First-principles data

According to r2SCAN ΔSCF on r2SCAN+rVV10 geometries, a C atom (in C4FeO4; bonded to O and Fe; one of 4 alike) of the adsorbed product of the step Fe(CO)5 → Fe(CO)4* + CO on (0001) face of beta-Si3N4 bearing 6.0 NH2 and 6.0 NH species per square nanometre (coverage 0.67 per nm²) (remark: not checked against measurements; the product may have lower forms) has an initial-state part of the C 1s shift (relative to C bonded to O and Fe in gaseous Fe(CO)5, a mean over 5 such atoms) of -2.00 eV.
According to r2SCAN ΔSCF on r2SCAN+rVV10 geometries, a C atom (bonded to 3 H and Al; one of 2 alike) of intact adsorbed AlMe2(OiPr) on SiO2(101) (α-cristobalite, single SiOH: 4.9 nm⁻²) (coverage 0.61 per nm²) (remark: not checked against measurements) has an initial-state part of the C 1s shift (relative to C bonded to 3 H and Al in gaseous AlMe2(OiPr)) of -0.26 eV.
At the r2SCAN ΔSCF on r2SCAN+rVV10 geometries level, a C atom (bonded to 3 H and N; one of 4 alike) of intact adsorbed SiMe2(NMe2)2 on adsorbate-free Al(111) (coverage 0.91 per nm²) (remark: not checked against measurements) shows an initial-state part of the C 1s shift (relative to C bonded to 3 H and N in gaseous SiMe2(NMe2)2, after adding the adsorbate-free surface's work function) of 1.57 eV.
According to r2SCAN ΔSCF on r2SCAN+rVV10 geometries, a C atom (bonded to O and 3 C; one of 4 alike) of intact adsorbed Hf(OtBu)4 on adsorbate-free Cu(111) (coverage 0.67 per nm²) (remark: not checked against measurements) has an initial-state part of the C 1s shift (relative to C bonded to O and 3 C in gaseous Hf(OtBu)4, after adding the adsorbate-free surface's work function) of 1.18 eV.
According to r2SCAN ΔSCF on r2SCAN+rVV10 geometries, a C atom (bonded to 3 C and Ru) of intact adsorbed (2,4-dimethylpentadienyl)(ethylcyclopentadienyl)ruthenium on bare W(110) (coverage 0.88 per nm²) (remark: not checked against measurements; partly dissociated, with a bond stretched by over 18%) has an initial-state part of the C 1s shift (relative to C bonded to 3 C and Ru in gaseous Ru(EtCp)(dmpd), 1.42, 1.43, 1.50 and 2.23 Å from its heavy neighbours, after adding the adsorbate-free surface's work function) of 1.84 eV.
According to r2SCAN ΔSCF on r2SCAN+rVV10 geometries, a C atom (bonded to 3 H and F) of intact adsorbed CH3F on bare (100) face of TiN (coverage 0.86 per nm²) (remark: not checked against measurements) has an initial-state part of the C 1s shift (relative to C bonded to 3 H and F in gaseous CH3F, after adding the adsorbate-free surface's work function) of 0.65 eV.